[DFT (LDA)] Ge [R-3m]: theoretical bandgap = 0.00 eV
[DFT (r2SCAN)] Sc6S [No. 162]: theoretical bandgap = 0.00 eV
[RS-DDH] cubic perovskite lead titanate: theoretical bandgap = 2.57 eV
[N12] TiAl2 [No. 65], biaxially strained by +0.75% in the (100) plane: theoretical bandgap = 0.00 eV
[HSE06@PBE] SnGe4SiN8 [No. 6], strained +1.8% in shear between [100] and [010]: theoretical bandgap = 3.34 eV
[DFT (r2SCAN)] PtCu3 [No. 25]: theoretical bandgap = 0.00 eV; vs measured: PtCu3 (disordered fcc (A1), Fm-3m): band gap = 0 eV (metallic, no gap)
[hybrid DFT (HSE06)] Zr2CoGe2 [No. 12], under an applied pressure of 15 GPa: theoretical bandgap = 0.00 eV
[DFT (LDA)] LuInS3 [No. 36]: theoretical bandgap = 1.69 eV
[SG4] InAlPSb [No. 11], biaxially strained by -1% in the (001) plane: theoretical bandgap = 0.00 eV
[hybrid DFT (HSE06)] Sr3MoO6 [No. 12]: theoretical bandgap = 3.59 eV
[DFT (r2SCAN)] Sc6MgZnO2 [No. 225], biaxially strained by -0.8% in the (110) plane: theoretical bandgap = 0.00 eV
[revTPSS] In2AlN2As [No. 8]: theoretical bandgap = 0.00 eV
[r²SCAN0] tetragonal calcium titanate [No. 140], strained +1.5% in shear between [100] and [001]: theoretical bandgap = 4.88 eV; vs measured: unstrained CaTiO3 (perovskite, Pnma): band gap = 3.5 eV (approximate)
[SOGGA] Hg4Cd3Se2Te5 [No. 160]: theoretical bandgap = 0.00 eV
[B3PW91] HgGaCl4 [No. 2]: theoretical bandgap = 4.27 eV
[DFT (r2SCAN)] CsRbH2Cl4 [No. 97], under an applied pressure of 0.5 GPa: theoretical bandgap = 6.18 eV